First-principles data

Q: What does RPBE on rescaled r2SCAN geometries give for O trapped at a vacancy of Ti in orthorhombic titanium disilicide (TiSi2) (Cmcm) (O next to 3 Si, including the vacancy's formation, O taken from H2O with release of H2, removed Ti referred to the pure element) (remark: not checked against measurements)?
A: The dissolution energy neglecting zero-point vibrations is 3.72 eV and the ΔE_sol (with r2SCAN ZPE correction) is 3.51 eV.

Q: What does r2SCAN give for an interstitial Cs in OSG (SiCOH) (a quarter of bridging linkages CH2) (charge +1, Fermi level at mid-gap, mean over cells' lowest sites) (remark: not checked against measurements; the glass is a bond-switching model)?
A: The insertion energy relative to bulk Cs is -1.80 eV and the solution energy relative to a free Cs atom is -2.48 eV.

Q: What does r2SCAN give for O trapped at a vacancy of Ni in cubic nickel monoaluminide (NiAl) (Pm-3m) (O next to 4 Al and 1 Ni, including the vacancy's formation, O taken from O2 gas, removed Ni referred to the pure element) (remark: not checked against measurements)?
A: The dissolution energy neglecting zero-point vibrations is -0.96 eV and the ZPE-corrected solution energy is -0.94 eV.

Task: estimate the r2SCAN+rVV10 on r2SCAN geometries result for an extra Ca atom in amorphous SiOₓ with x = 1.5 (charge +2, Fermi level at mid-gap, mean over cells' lowest sites) (remark: not checked against measurements; the glass is a bond-switching model; the glass settled further in some cells).
Answer: insertion energy relative to bulk Ca -0.51 eV and solution energy relative to a free Ca atom -2.75 eV

Q: What does rev-vdW-DF2 on r2SCAN+rVV10 geometries give for one H2O molecule in low-density amorphous SiO2 (at one cell's lowest site, centred 2.82 Å from the nearest atom of the undisturbed glass, closest contact H to O 2.32 Å) (remark: not checked against measurements; the glass is a bond-switching model)?
A: The dissolution energy (referenced to the free gas, negative if favorable) is -0.40 eV.

Task: estimate the RPBE on r2SCAN geometries result for amorphous Cu50Zr50 with one added Rh atom (relaxed from the largest voids, mean over sites) (remark: not checked against measurements; a learned potential made the glass).
Answer: insertion energy relative to bulk Rh -1.09 eV

Q: What does DD-PBE0 on r2SCAN geometries give for amorphous SiO2 with one added Co atom (charge +3, Fermi level at mid-gap, mean over cells' lowest sites) (remark: not checked against measurements; a learned potential made the glass; charge or spin leaves the guest in some cells; this method may prefer other sites)?
A: The solution energy relative to a free Co atom is 3.43 eV.

Q: What does optB86b-vdW on r2SCAN geometries give for Sc-site Ir (Ir(Sc)) in cubic scandium trialuminide (Al3Sc) (Pm-3m) (remark: not checked against measurements)?
A: The Ir impurity formation energy, referenced to bulk Ir and bulk Sc is 1.40 eV.

Task: estimate the rev-vdW-DF2 on r2SCAN+rVV10 geometries result for one Ar atom in Ta2O5 (amorphous) (at one cell's lowest site, centred 3.22 Å from the nearest atom of the undisturbed glass, closest contact Ar to O 3.23 Å) (remark: not checked against measurements; a learned potential made the glass).
Answer: dissolution energy (referenced to the free gas, negative if favorable) -0.27 eV

Task: estimate the r2SCAN result for an extra Zn atom in hydrogenated amorphous silicon nitride (SiN:H) with 20% H (charge +2, Fermi level at mid-gap, mean over cells' lowest sites) (remark: not checked against measurements; the glass is a bond-switching model; the guest binds to a flaw of the glass in some cells).
Answer: insertion energy relative to bulk Zn 2.30 eV and solution energy relative to a free Zn atom 0.82 eV

Task: estimate the optB86b-vdW on r2SCAN geometries result for Ta-site Ni (Ni(Ta)) in hexagonal tantalum nitride (TaN) (P-6m2) (rich limits set by the pure elements or spontaneous vacancies, ignoring other compounds) (remark: not checked against measurements).
Answer: solution energy of Ni under Ta-rich conditions, relative to bulk Ni 3.42 eV and solution energy of Ni under N-rich conditions, relative to bulk Ni 0.75 eV

Q: What does r2SCAN give for Co on Ti's site in TiN (Fm-3m) (rich limits set by the pure elements or spontaneous vacancies, ignoring other compounds) (remark: not checked against measurements)?
A: The solution energy of Co under Ti-rich conditions, relative to bulk Co is 2.85 eV and the solution energy of Co under N-rich conditions, relative to bulk Co is 0.63 eV.

Task: estimate the rev-vdW-DF2 on r2SCAN+rVV10 geometries result for one Cl2 molecule in porous OSG (SiCOH) network of composition Si27C18O45H54 with three Si atoms for every two methyl groups (at one cell's lowest site, centred 3.2 Å from the nearest atom of the undisturbed glass, closest contact Cl to H 2.79 Å) (remark: not checked against measurements; the glass is a bond-switching model; for the intact gas, which may also react with the glass).
Answer: dissolution energy (referenced to the free gas, negative if favorable) -0.47 eV

Task: estimate the r2SCAN result for F trapped at a vacancy of Si in orthorhombic titanium monosilicide (TiSi) (Pnma) (F next to 3 Ti, including the vacancy's formation, F taken from HF with release of H2, removed Si referred to the pure element) (remark: not checked against measurements).
Answer: dissolution energy neglecting zero-point vibrations 1.51 eV and ZPE-corrected solution energy 1.45 eV

Q: What does r2SCAN on r2SCAN+rVV10 geometries give for one CO2 molecule in Si22C22O33H66 supercell representing low-k OSG (SiCOH) with one terminal methyl per Si (at one cell's lowest site, centred 2.13 Å from the nearest atom of the undisturbed glass, closest contact C to H 2.56 Å) (remark: not checked against measurements; the glass is a bond-switching model)?
A: The dissolution energy (referenced to the free gas, negative if favorable) is -0.13 eV.

Q: What does optB86b-vdW on r2SCAN geometries give for interstitial Co in Ta2N (P-31m) (remark: not checked against measurements)?
A: The E_sol(Co) vs. bulk Co is 3.33 eV.

Task: estimate the HSE06 on r2SCAN geometries result for amorphous GeS2 with one added Cu atom (charge +1, Fermi level at mid-gap, mean over cells' lowest sites) (remark: not checked against measurements; a learned potential made the glass; the guest binds to a flaw of the glass in some cells).
Answer: solution energy relative to a free Cu atom -3.10 eV

Q: What does r2SCAN give for amorphous W2C with one added Ir atom (relaxed from the largest voids, mean over sites) (remark: not checked against measurements; a learned potential made the glass; the glass settled further at some sites)?
A: The insertion energy relative to bulk Ir is 0.50 eV.

Task: estimate the PBEsol on r2SCAN geometries result for one Al interstitial in hydrogenated amorphous silicon carbide, a-SiC:H, at 42% H (charge 0, mean over cells' lowest sites) (remark: not checked against measurements; the glass is a bond-switching model).
Answer: insertion energy relative to bulk Al 1.49 eV and solution energy relative to a free Al atom -2.32 eV

Q: What does PBEsol on r2SCAN geometries give for an extra Mg atom in amorphous SiO2 with one OH group to six Si (charge +1, Fermi level at mid-gap, mean over cells' lowest sites) (remark: not checked against measurements; the glass is a bond-switching model)?
A: The insertion energy relative to bulk Mg is 0.22 eV and the solution energy relative to a free Mg atom is -1.50 eV.

Task: estimate the DD-PBE0 on r2SCAN geometries result for amorphous Al2O3 with one added Sn atom (charge +3, Fermi level at mid-gap, mean over cells' lowest sites) (remark: not checked against measurements; a learned potential made the glass).
Answer: solution energy relative to a free Sn atom -1.30 eV

Task: estimate the HSE06 on r2SCAN geometries result for amorphous HfAl2O5 with one added Ru atom (charge 0, mean over cells' lowest sites) (remark: not checked against measurements; a learned potential made the glass; the glass settled further in some cells).
Answer: solution energy relative to a free Ru atom -2.00 eV

Q: What does DD-PBE0 on r2SCAN geometries give for an extra Cu atom in PSG with P:Si = 1:8 (charge -1, Fermi level at mid-gap, mean over cells' lowest sites) (remark: not checked against measurements; the glass is a bond-switching model)?
A: The solution energy relative to a free Cu atom is 0.52 eV.

Q: What does PBEsol on r2SCAN geometries give for an extra Zn atom in fluorosilicate glass (SiOF) with 7% F (charge +1, Fermi level at mid-gap, mean over cells' lowest sites) (remark: not checked against measurements; the glass is a bond-switching model)?
A: The insertion energy relative to bulk Zn is 2.41 eV and the solution energy relative to a free Zn atom is 0.82 eV.